Calculations on C_O near the a-SiO$_{2}$/a-InGaZnO$_{4}$ interface (1.7 angstroms inside the InGaZnO$_{4}$ (amorphous) from interface 1) with HISS (remark: one site in one model; a metastable level in HSE06; the glass itself may hold the carrier; the same calculation in HSE06 missed its lab check) yield a thermodynamic charge-state transition energy (0/-1) measured from the valence band top of amorphous InGaZnO$_{4}$ of 3.21 eV. With optB88-vdW//rev-vdW-DF2, we obtain for the reaction Co(iPr-dad)2* → Co(iPr-dad)* + iPr-dad* on Co/Si-terminated CoSi(100) precovered with 3.8 I per nm² (1.56 nm² cell, iPr-dad: 1,4-diisopropyl-1,4-diazabutadiene) (remark: the same calculation in rev-vdW-DF2 missed its lab check on clean surfaces' barriers; the barrier may be too high, as the path starts above the reactants' lowest state; the search may have missed a lower arrangement of the layer; a lower path may have been missed; DFT didn't follow the whole path) a forward barrier E$_{a}$,fwd, referenced to the adsorbed reactant of 1.60 eV. With r2SCAN, we obtain for scandium diffusing by the vacancy mechanism in titanium trialuminide [I4/mmm] (on the Al sublattice, in a pair with one Al vacancy) (remark: in the lowest pair an atom of Ti has filled the Al vacancy and left its own site empty) a Bader charge of Sc in the lowest-energy configuration of 1.29 e, a m_Sc, lowest-energy state of 0.11 Bohr magnetons, a relaxation volume in the lowest-energy state of 4.7 Å^3, a d$_{min}$(Sc-Al) in the lowest-energy configuration of 2.82 Å and a d$_{min}$(Sc-Ti) in the lowest-energy configuration of 2.83 Å. With RPBE ΔSCF on r2SCAN+rVV10 geometries, we obtain for a C atom (bonded to 3 H and N; one of 10 alike) of intact adsorbed Ta(NMe2)5 on Ru(0001) with one hcp-bound O atom per four top-layer Ru atoms (2×2 periodicity) (areal coverage of 0.99 per square nanometer) (remark: not checked against measurements; the hole is probably overscreened in this small cell) a C 1s binding energy plus the adsorbate-free surface's work function, minus the 1s binding energy of C bonded to 3 H and N in gas-phase Ta(NMe2)5 of 0.10 eV. Calculations on a Ga atom (bonded to 4 O; 3.34 Å from the defect) at interstitial H (charge -1; as a hydroxyl; nearest metals Ga at 2.4 Å, Ga at 2.6 Å, Zn at 2.6 Å, Zn at 2.8 Å and Zn at 3.0 Å) in a-Ga-Zn-O (cation ratio Ga:Zn = 1:2) with r2SCAN (remark: such values missed their lab check; a learned potential made the glass; metals trap two of the electrons, and in HSE06 such forms are almost never as stable as charge +1; the sign means little, as η is near 1) yield a C_Q (e²qQ/h) of ⁷¹Ga of 23.0 MHz and a η (EFG) of 0.95. Calculations on a bilayer of α-In2Se3-type Al2Te3 (fourfold side up) on α-In2Se3-type Al2Te3 (fourfold side down) sliding from AbBcA BaCcB to AbBcA CbAaC stacking (sites lettered from the bottom, anions in capitals) with r2SCAN+rVV10 (remark: not checked against measurements; a change to the β form may be easier than sliding) yield an interlayer sliding barrier of 18.53 meV per unit cell and an area-normalised energy barrier to interlayer sliding of 1.282 meV/Å^2. With HISS, we obtain for a C dangling bond (backed by three C, a C on a Si site of the top layer) with added O near the interface of SiO2 on the polar faces of 4H-SiC (model 4) (4H-SiC(0001) Si-face/SiO$_{2}$, interface no. 1, 1.1 Å on the semiconductor side) (remark: one site in one model; shallow levels aren't counted; a lower structure may be missing; the passivant also bonds to other atoms; the defect moves or rebonds away from this site; its depth differs with its charge) a q(E$_{F}$ = E$_{VBM}$), 4H-SiC of 1 e and an equilibrium charge state at E$_{F}$ = E$_{C}$ in 4H-SiC of -1 e. Calculations on H$_{2}$O* + F* -> HF* + OH* on Ir (100) with harmonic transition-state theory on rev-vdW-DF2 (remark: this method missed its lab check on barriers; a lower minimum than the products' lies just after the saddle) yield a log10 k$_{b}$ (s⁻¹ per site, unit coverages) at 300 °C of 11.6. With r2SCAN+rVV10//rev-vdW-DF2, we obtain for atomic Cl adsorbed on Ni/Si-terminated NiSi(111) precovered with 1.3 iPr-amd per nm² (1.54 nm² cell, iPr-amd: N,N'-diisopropylacetamidinate) (remark: the same calculation in rev-vdW-DF2 missed its lab check on clean surfaces; the clean surface's cell may differ in width) a shift in adsorption energy vs. the clean surface (positive if weaker) of -0.05 eV. With binary-encounter-Bethe (BEB) theory on G0W0 levels//ωB97X-D3(BJ), we obtain for gaseous Mo(EtCp)H2 (name: (ethylcyclopentadienyl)dihydridomolybdenum) (remark: not checked against measurements) a total cross section for ionization by electron impact at 8 eV of 0.0350 Å², a total cross section for ionization by electron impact at 10 eV of 0.776 Å², a total cross section for ionization by electron impact at 12 eV of 2.40 Å², a total cross section for ionization by electron impact at 15 eV of 5.36 Å², a total cross section for ionization by electron impact at 20 eV of 10.8 Å² and a total cross section for ionization by electron impact at 30 eV of 18.2 Å². With PBE0-D3(BJ)//ωB97X-D3(BJ), we obtain for the gas-phase ZrH$_{2}$F$_{2}$···AlH$_{3}$ adduct formed prior to ligand exchange to ZrH$_{3}$F and AlH$_{2}$F (spin multiplicity 1) (remark: not checked against measurements) a H$_{rel}$ (298 K, separated reactants as zero) of -168.7 kJ/mol. Calculations on the gas-phase dissociative electron attachment e⁻ + GaMe2(SiCl3) → GaMe2⁻ + SiCl3 with CCSD(T)//ωB97X-D3(BJ) (remark: not checked against measurements) yield a thermodynamic threshold energy at 0 K of 2.13 eV.